trigonal CaTbInBr₆ (P3̄1c) by r2SCAN+rVV10 → electron density of states mass 2.6 m_e, effective density of conduction states at 300 K 1e+20 per cm³, distance to the next conduction band 0.00 eV, hole mass 0.79 m_e, hole density of states mass 0.75 m_e, effective density of valence states at 300 K 1.6e+19 per cm³
Sr2ZnO3 (Pnma) by r²SCAN → electron density of states mass 0.35 m_e, effective density of conduction states at 300 K 5.1e+18 per cm³, distance to the next conduction band 0.78 eV, hole mass 3.2 m_e, hole density of states mass 4.6 m_e, effective density of valence states at 300 K 2.5e+20 per cm³
LiBaLaTe3 (Cmcm) by r2SCAN+rVV10 → electron density of states mass 0.53 m_e, effective density of conduction states at 300 K 9.6e+18 per cm³, distance to the next conduction band 0.38 eV, hole mass 1.0 m_e, hole density of states mass 1.6 m_e, effective density of valence states at 300 K 5.2e+19 per cm³
Eu3YV4O16 (C222) by r²SCAN → electron density of states mass 15 m_e, effective density of conduction states at 300 K 1.4e+21 per cm³, distance to the next conduction band of its spin 0.04 eV, distance to the conduction bottom of the other spin 2.60 eV, hole mass 17 m_e, hole density of states mass 11 m_e
CsPuH2F6 (C2/c) by r²SCAN → electron density of states mass 25 m_e, effective density of conduction states at 300 K 3.1e+21 per cm³, distance to the next conduction band of its spin 0.06 eV, hole density of states mass 26 m_e, effective density of valence states at 300 K 3.3e+21 per cm³, distance to the next valence band of its spin 0.02 eV
triclinic K₂Mn(SO₄)₂·2H₂O (P1̄) by r2SCAN+U → electron density of states mass 0.52 m_e, effective density of conduction states at 300 K 9.5e+18 per cm³, distance to the next conduction band of its spin 0.47 eV, hole mass 4.9 m_e, hole density of states mass 5.9 m_e, effective density of valence states at 300 K 3.6e+20 per cm³
Yb2Cu3(TeO3)4Cl4 (P-1) by r2SCAN+rVV10 → electron density of states mass 18 m_e, effective density of conduction states at 300 K 2e+21 per cm³, distance to the next conduction band of its spin 0.00 eV, hole mass 14 m_e, hole mass within layers 9.8 m_e, hole density of states mass 6.4 m_e
rhombohedral Rb₃Ac₃PaSe₈ (R3̄m) by r2SCAN+rVV10 → electron density of states mass 5.6 m_e, effective density of conduction states at 300 K 3.4e+20 per cm³, distance to the next conduction band of its spin 0.00 eV, distance to the conduction bottom of the other spin 0.08 eV, hole density of states mass 13 m_e, effective density of valence states at 300 K 1.1e+21 per cm³